Crystal; Space group; Theory; Shear modulus G [GPa]; Modulus of elasticity in tension [GPa]; Poisson ratio (ν); Crystal density [g/cc]; Incompressibility K [GPa]; Universal elastic anisotropy index
MgRuBi; I4/mmm; r²SCAN; 41.8; 106; 0.27; 8.95; 76.9; 0.88
Tm3Pd4Ge4; Immm; r²SCAN; 65.2; 167; 0.28; 10.2; 128; 0.06
CrRhPt; C2/m; r²SCAN; 129; 324; 0.26; 13.9; 221; 0.38
CaMg₂Ni₉; R3̄m; r²SCAN; 68.4; 176; 0.29; 6.54; 137; 0.19